Q: What does rev-vdW-DF2 on r2SCAN+rVV10 geometries give for the reaction Si-O + H2O → Si-OH + H-O of one molecule with one Si-O bond in porous organosilicate glass (SiCOH) with a CH3:Si ratio of 2:3 (Si27C18O45H54 model) (site selected as typical, Si–O distance 1.63 Å, first shell of 3 O and 1 C for the attacked Si and 2 Si for the leaving O, Si–O–Si = 133°) (remark: not checked against measurements; the glass is a bond-switching model)?
A: The energy of the pre-reaction complex relative to the gas-phase molecule and the bare glass is -0.28 eV.

Q: What does rev-vdW-DF2 on r2SCAN+rVV10 geometries give for the reaction Si-C + CH3OH → Si-OCH3 + H-C of one molecule with one Si-C bond in amorphous hydrogenated silicon carbonitride (a-SiCN:H) containing 39 at.% hydrogen (Si36N22C28H54 model) (one bond selected for low ETS, r = 1.96 Å, θ(Si–C–X) = 102°/111°/121°, nearest neighbors of attacked Si: 1 N and 3 C, of leaving C: 1 H and 3 Si) (remark: not checked against measurements; the glass is a bond-switching model)?
A: The energy of the pre-reaction complex relative to the gas-phase molecule and the bare glass is -0.17 eV.